## W$_{4}$Nb$_{2}$TaAg (C2/m, no. 12)
DFT-r2SCAN results
⟨d$_{NN}$⟩ (Ag site, 8-fold coordination): 2.811 Å